* orthorhombic Zr2Zn3Ga3 (#47): r2SCAN real part ε1 of the complex permittivity for 633 nm light 14, imaginary part of the dielectric function at 633 nm 19
* BaCo2Al9 (P6/mmm): r2SCAN position of the reflectivity dip 420 nm, dip reflectivity R_dip 51 %
* monoclinic Y2Te3 (#12): r2SCAN+rVV10 me* (2° from [101]) 0.29 mₑ, conduction-band effective mass along b 0.30 mₑ, me* (3° from [10−1]) 0.53 mₑ
* rhombohedral MnSnS2 (#166): r2SCAN Js 0.52 T, degree of spin polarisation at the Fermi energy 73 %